formula & symmetry & system & functional & remark & result \\
\hline
Au$_{2}$InBi & No. 123 & -2.25% uniaxial strain along [100], other dimensions held & r2SCAN & doubtful & strain energy 3.978 meV atom⁻¹ \\
Sr$_{3}$Mg$_{2}$Ag$_{2}$Bi$_{4}$ & No. 164 & +2.4% biaxial strain in the (0001) plane, other dimensions held & PET-OMat-S (machine-learned potential) & - & strain energy 10.83 meV atom⁻¹; mean in-plane normal stress in the tension-positive convention 2.101 GPa \\
Ba$_{9}$Ge$_{4}$O & No. 87 & +1.5% uniaxial strain along [001] & PBEsol & - & strain energy 1.061 meV atom⁻¹; applied uniaxial stress (σ > 0 for tension) 0.675 GPa \\
CdZnO$_{2}$ & No. 156 & +1% uniaxial strain along [1-100], other dimensions held & r2SCAN & - & strain energy 0.583 meV atom⁻¹; applied uniaxial stress (σ > 0 for tension) 1.444 GPa \\
HfTiAu$_{2}$ & No. 12 & +2.4% uniaxial strain along [100] & PET-OMat-S (machine-learned potential) & - & strain energy 4.005 meV atom⁻¹; applied uniaxial stress (σ > 0 for tension) 2.965 GPa \\
Sn4Se3SC4N4F4 & Pm & -1.5% biaxial strain in the (001) plane & rev-vdW-DF2 & - & strain energy 1.169 meV atom⁻¹; mean in-plane normal stress in the tension-positive convention -0.563 GPa \\
FePtNi14 & Amm2 & -2.25% biaxial strain in the (100) plane & EAM (force field) & - & strain energy 14.85 meV atom⁻¹; mean in-plane normal stress in the tension-positive convention -10.04 GPa \\
Nb$_{4}$W$_{5}$ & No. 139 & +3.6% uniaxial strain along [110], other dimensions held & PET-OMAD-S (machine-learned potential) & - & strain energy 19.92 meV atom⁻¹; applied uniaxial stress (σ > 0 for tension) 10.48 GPa \\